Simulation summary

SnSiO4 [P2_1/c]
functional: DFT (PBEsol)
volume: 10 A^3/atom

Ge2PBr, sheet, +1% biaxial strain in its plane
functional: DFT (PBEsol)
energy difference ΔE with respect to the unstrained lattice: 1.073 meV per atom
avg. in-plane σ2D (tension > 0): 0.875 N/m

Al2Ga2GeO8 [C2/m], under uniaxial strain of +0.5% in the [010] direction
functional: r2SCAN+rVV10
harmonic average of the effective mass of holes over crystal directions: 2.908 m_e

LiAuTa2O6 [R3]
functional: DFT (PBEsol)
remark: doubtful
harmonic average of the effective mass of holes over crystal directions: 1.471 m_e

LaCoO3 [Imma], -4.5% biaxial strain in the (010) plane
functional: DFT (r2SCAN)
density of states within about 0.2 eV of the Fermi energy: 0.201 states/eV per atom
spin polarisation near the Fermi level: -3.54 %
highest spin moment of any atom: 1.425 μ_B

titanium iron lead carbide Ti2Fe4PbC [R-3m]
functional: PET-OMat-S (machine-learned potential)
E_form: 0.3 eV atom⁻¹

IrAgCd4Al2 [R3m], at 15 GPa
functional: PET-OMat-S (machine-learned potential)
volume: 16 A^3/atom

sodium tetrafluoroantimonate [R-3m]
functional: PET-MAD-S 1.6+D3(BJ) (machine-learned potential)
bulk modulus B: 59 GPa

GaAgSeS [I2_12_12_1], (001) in-plane biaxial strain of -3%, no out-of-plane cell relaxation
functional: DFT-LDA
harmonic average of the effective mass of holes over crystal directions: 0.252 m_e
energy difference ΔE with respect to the unstrained lattice: 21.10 meV per atom
mean in-plane normal stress in the tension-positive convention: -5.483 GPa

hcp Ir [P63/mmc], +1.5% biaxial strain in the (11-20) plane
functional: MACE-MPA-0 (machine-learned potential)
energy difference ΔE with respect to the unstrained lattice: 12.71 meV per atom
mean in-plane normal stress in the tension-positive convention: 9.215 GPa

magnesium zinc selenide MgZnSe2 [P3m1]
functional: DFT (PBE)
lowest zone-center optical phonon frequency (negative if imaginary): 50.74 cm^-1
ε∞ (isotropic average): 5.869
orientationally averaged refractive index in the long-wavelength limit: 2.423

tantalum vanadium oxide TaVO5 [Pnma], (001) in-plane biaxial strain of -3.6%, no out-of-plane cell relaxation
functional: DFT (PBEsol)
energy difference ΔE with respect to the unstrained lattice: 37.46 meV per atom
mean in-plane normal stress in the tension-positive convention: -9.711 GPa

aluminum tantalum niobium oxide Al2TaNbO8 [Cm], (001) in-plane biaxial strain of +3.6%, no out-of-plane cell relaxation
functional: PET-MAD-S 1.6 (machine-learned potential)
energy difference ΔE with respect to the unstrained lattice: 38.80 meV per atom
mean in-plane normal stress in the tension-positive convention: 13.50 GPa

ZrHfSi2S8 [I-4m2]
functional: DFT (PBE)
calculated band-gap energy: 1.4 eV

barium lead zirconium oxide BaPbZr2O6 [P4/mmm], (001) in-plane biaxial strain of +1%, no out-of-plane cell relaxation
functional: HSE06@PBE
calculated Eg^dir: 4.832 eV

scheelite-type KO4I
functional: PW91
remark: doubtful
harmonic average of the effective mass of holes over crystal directions: 8.059 m_e

indium gallium arsenide InGa3As4 [P-43m], +1.2% (001) biaxial strain
functional: DFT (r2SCAN)
remark: doubtful: it includes the strain energy of another functional's geometry
energy difference ΔE with respect to the unstrained lattice: 0.910 meV per atom

L10 FeNi, P4/mmm starting geometry
functional: DFT (r2SCAN)
remark: doubtful: it includes the strain energy of another functional's geometry
E − E(P4mm): -31.91 meV per atom

WMo intermetallic [R-3m]
functional: DFT-LDA
volume: 16 A^3/atom

vanadium platinum sulfide VPtS4 [C2/m]
functional: PBE+D3(BJ)
net magnetic moment μ: 0.2 μB per atom

NbMo2CrN4 [P2/m], +2.25% uniaxial strain along [100], other dimensions held
functional: DFT (PBEsol)
remark: doubtful
density of states within about 0.2 eV of the Fermi energy: 0.516 states/eV per atom
highest spin moment of any atom: 0.585 μ_B

tantalum titanium oxide TaTiO4 [P2_1/c]
functional: vdW-DF-cx
remark: doubtful: it includes the strain energy of another functional's geometry
E_form: -3.0 eV atom⁻¹

zinc blende vanadium nitride
functional: DFT (PBE)
remark: doubtful
energy relative to the rock-salt phase: 118.3 meV per atom

Ge3Si2C [P3m1], -1.5% (0001) biaxial strain
functional: AM05
calculated band-gap energy: 0.0 eV